Q: What does r2SCAN give for Ga4Au3Ca2Ge (No. 115)?
A: The distance between the nearest gold and gallium atoms is 2.49 Å, the distance between the nearest gallium and germanium atoms is 2.62 Å and the distance between the nearest calcium and gallium atoms is 3.27 Å.

Task: estimate the r2SCAN result for GaNb6Ta (No. 200).
Answer: shortest Nb–Nb bond length 2.58 Å, distance between the nearest tantalum and niobium atoms 2.91 Å and distance between the nearest niobium and gallium atoms 2.93 Å

Task: estimate the r²SCAN+rVV10 result for GdCsCl4 (No. 2).
Answer: distance between the nearest gadolinium and chlorine atoms 2.66 Å and distance between the nearest cesium and chlorine atoms 3.36 Å

Task: estimate the r²SCAN+rVV10 result for C18H14N2O4S (No. 2).
Answer: distance between the nearest hydrogen and oxygen atoms 1.05 Å, distance between the nearest carbon and hydrogen atoms 1.08 Å, distance between the nearest carbon and oxygen atoms 1.22 Å, distance between the nearest carbon and nitrogen atoms 1.34 Å, shortest C–C bond length 1.38 Å and distance between the nearest carbon and sulfur atoms 1.75 Å

Q: What does r2SCAN give for Np4PaS10 (No. 87)?
A: The distance between the nearest protactinium and sulfur atoms is 2.78 Å and the distance between the nearest neptunium and sulfur atoms is 2.81 Å.

Q: What does r2SCAN give for ZrNbNiP (P21/m)?
A: The distance between the nearest nickel and phosphorus atoms is 2.24 Å, the distance between the nearest niobium and nickel atoms is 2.58 Å and the distance between the nearest zirconium and nickel atoms is 2.68 Å.

Task: estimate the r2SCAN result for Zn2AuCu2Ti2 (No. 166).
Answer: distance between the nearest copper and zinc atoms 2.47 Å, shortest Ti–Ti bond length 2.50 Å and distance between the nearest gold and zinc atoms 2.64 Å

Q: What does r2SCAN give for Al2Zn3Ba2 (No. 12)?
A: The shortest Zn–Zn bond length is 2.60 Å, the distance between the nearest zinc and aluminum atoms is 2.63 Å and the distance between the nearest barium and zinc atoms is 3.37 Å.